formula	symmetry	system	functional	result
C49 TiSi2	Cmcm	(001) surface, 7.1 Å film	DFT (PBE)	N(E) within ~0.2 eV of E_F 0.452 states/eV per atom
SnFe3	P63/mmc	(0001) face, 8.5 Å thick film	DFT (PBEsol)	surface energy γ 1.69 J/m^2